alpha-quartz SiO2 (space group No. 154), sulfur-phosphorus pair (S_O–P_Si), charge 0, spin 1/2, about C1 symmetry, nucleus: O with 1 P at 1.59 Å and 1 Si at 1.64 Å, 1.59 Å from the atom with the most spin by HSE06 (remark: this charge is never the stable one) => principal component of A(¹⁷O) with the smallest absolute value -6.97 MHz, ¹⁷O principal hyperfine coupling constant (middle by magnitude) -8.40 MHz, ¹⁷O principal hyperfine coupling constant (largest in magnitude) -16.4 MHz, core-polarization contribution to the ¹⁷O isotropic hyperfine coupling constant 1.19 MHz
monoclinic ZrO2 (space group No. 14), niobium-carbon pair (Nb_Zr–C_O), charge 0, spin 1/2, on the O site with 4 Zr at a mean 2.21 Å, about C1 symmetry, nucleus: O with 3 Zr at 2.15 to 2.27 Å and 1 Nb at 2.23 Å, 2.54 Å from the atom with the most spin by HSE06 (remark: this charge is never the stable one) => principal component of A(¹⁷O) with the smallest absolute value -14.1 MHz, ¹⁷O principal hyperfine coupling constant (middle by magnitude) -14.6 MHz, ¹⁷O principal hyperfine coupling constant (largest in magnitude) -45.7 MHz, core-polarization contribution to the ¹⁷O isotropic hyperfine coupling constant 8.16 MHz
polar orthorhombic HfO2 (space group No. 29), nitrogen-nitrogen pair (N_O–N_O), charge -1, spin 1/2, on the O site with 3 Hf at a mean 2.10 Å and the O site with 4 Hf at a mean 2.18 Å, about C1 symmetry, nucleus: O with 4 Hf at 2.12 to 2.26 Å, 2.8 Å from the atom with the most spin by HSE06 (remark: this charge is never the stable one; the electron may be partly the host's own) => principal component of A(¹⁷O) with the smallest absolute value -4.60 MHz, ¹⁷O principal hyperfine coupling constant (middle by magnitude) -4.66 MHz, ¹⁷O principal hyperfine coupling constant (largest in magnitude) -16.9 MHz, core-polarization contribution to the ¹⁷O isotropic hyperfine coupling constant 3.13 MHz
sapphire (Al2O3), nitrogen-chlorine pair (N_O–Cl_O), charge +1, spin 1/2, about C1 symmetry, nucleus: O with 4 Al at 1.87 to 1.97 Å, 2.81 Å from the atom with the most spin by HSE06 => principal component of A(¹⁷O) with the smallest absolute value -1.67 MHz, ¹⁷O principal hyperfine coupling constant (middle by magnitude) -1.69 MHz, ¹⁷O principal hyperfine coupling constant (largest in magnitude) -9.79 MHz, core-polarization contribution to the ¹⁷O isotropic hyperfine coupling constant 1.92 MHz
MgO, scandium-gallium pair (Sc_Mg–Ga_Mg), charge -1, spin 1/2, about C2v symmetry, nucleus: O with 5 Mg at 1.96 to 2.15 Å, 3.64 Å from the atom with the most spin, mean of 2 alike by HSE06 => principal component of A(¹⁷O) with the smallest absolute value -18.5 MHz, ¹⁷O principal hyperfine coupling constant (middle by magnitude) -19.3 MHz, ¹⁷O principal hyperfine coupling constant (largest in magnitude) -27.2 MHz, core-polarization contribution to the ¹⁷O isotropic hyperfine coupling constant 1.46 MHz
HfZrO4 (space group Pc), Sr on Hf's site next to Ti on Hf's site, polar orthorhombic phase, Hf and Zr in alternate (001) planes, charge -1, spin 1/2, about C1 symmetry, nucleus: O with 1 O at 2.07 Å, 2 Zr at 2.15 to 2.40 Å and 2 Hf at 2.16 to 2.27 Å, 2.07 Å from the atom with the most spin by HSE06 (remark: this charge is never the stable one) => principal component of A(¹⁷O) with the smallest absolute value -19.1 MHz, ¹⁷O principal hyperfine coupling constant (middle by magnitude) -19.5 MHz, ¹⁷O principal hyperfine coupling constant (largest in magnitude) -199 MHz, core-polarization contribution to the ¹⁷O isotropic hyperfine coupling constant 51.2 MHz
AlN, oxygen-boron pair (O_N–B_Al), charge 0, spin 1/2, about Cs symmetry, nucleus: O with 3 Al at 1.82 to 1.83 Å, part of the defect, 2.96 Å from the atom with the most spin by HSE06 => principal component of A(¹⁷O) with the smallest absolute value -0.07 MHz, ¹⁷O principal hyperfine coupling constant (middle by magnitude) -0.08 MHz, ¹⁷O principal hyperfine coupling constant (largest in magnitude) -0.80 MHz, core-polarization contribution to the ¹⁷O isotropic hyperfine coupling constant 0.04 MHz
zircon (ZrSiO4), yttrium dopant on a zirconium site, charge 0, spin 1/2, about C1 symmetry, nucleus: O with 1 Si at 1.66 Å and 2 Zr at 2.22 to 2.29 Å, 2.32 Å from the atom with the most spin by HSE06 (remark: the defect's images may have set the spin's place) => principal component of A(¹⁷O) with the smallest absolute value 5.19 MHz, ¹⁷O principal hyperfine coupling constant (middle by magnitude) 6.57 MHz, ¹⁷O principal hyperfine coupling constant (largest in magnitude) -160 MHz, core-polarization contribution to the ¹⁷O isotropic hyperfine coupling constant 46.7 MHz